| crystal | symmetry | case | functional | remark | result |
|---|---|---|---|---|---|
| monoclinic hafnium oxide | P2_1/c, No. 14 | O_{i}, net spin 1 μB at charge -1 and 0 μB at charge -2 | HISS | one charge is never the lowest (negative U); the host also self-traps holes; from an extrapolated curve; such barriers missed their lab check, and real ones can be far lower | classical hole-capture energy barrier from the crossing of the configuration-coordinate curves, initial charge -2 0.15 eV |
| HfZrO4 (HZO) | Pc, No. 7 | Mg_{Hf}, net spin 0 μB at charge 0 and 1 μB at charge -1 | HISS | the same atoms are lower as another defect; one charge is never the lowest (negative U); one vibration describes it poorly; the host also self-traps holes; such barriers missed their lab check, and real ones can be far lower | classical hole-capture energy barrier from the crossing of the configuration-coordinate curves, initial charge -1 0.55 eV |
| InGaZnO4 (IGZO) | P2/m, No. 10 | V_{O}–N_{O} pair, with its cations ordered, on the O site with 2 Ga + 2 Zn neighbours at a mean 1.99 Å and the O site with 2 Ga + 2 Zn neighbours at a mean 2.03 Å, net spin 1 μB at charge 0 and 0 μB at charge -1 | HSE06 | one charge is never the lowest (negative U); such barriers missed their lab check, and real ones can be far lower | classical barrier to electron trapping by the defect in charge state 0, from configuration-coordinate curves 0.16 eV; Marcus-theory energy barrier to electron capture, initial charge 0 0.15 eV; nonradiative hole capture barrier in the Marcus approximation, charge state -1 before capture 0.80 eV |
| 4H-SiC | P63mc | Ta on Si's site, on the quasi-cubic site of Si, net spin 1 μB at charge 0 and 2 μB at charge -1 | HSE06 | such barriers missed their lab check, and real ones can be far lower | classical barrier to electron trapping by the defect in charge state 0, from configuration-coordinate curves 0.08 eV; Marcus-theory energy barrier to electron capture, initial charge 0 0.08 eV |